First-principles data

* theta-aluminium oxide, pair made of fluorine replacing oxygen and magnesium replacing aluminum, charge +1, spin 1/2, on the O site with 3 Al at a mean 1.83 Å and the Al site with 6 O at a mean 1.93 Å, about C1 symmetry, nucleus: Al with 6 O at 1.87 to 1.98 Å, 1.98 Å from the atom with the most spin: r²SCAN on HSE06 geometries (remark: HSE06, which gave the structure, may spread the hole too far; the isotropic part lacks core polarization) isotropic hyperfine parameter a for ²⁷Al -13.3 MHz, ²⁷Al dipolar hyperfine coupling b (A_∥ = a_iso + 2b) 0.60 MHz
* wurtzite aluminium nitride, pair made of oxygen replacing nitrogen and titanium replacing aluminum, charge -1, spin 3/2, about C1 symmetry, nucleus: Al with 4 N at 1.87 to 1.90 Å, 5.3 Å from the atom with the most spin: r²SCAN on HSE06 geometries (remark: the isotropic part lacks core polarization) isotropic hyperfine parameter a for ²⁷Al 8.75 MHz, ²⁷Al dipolar hyperfine coupling b (A_∥ = a_iso + 2b) 0.53 MHz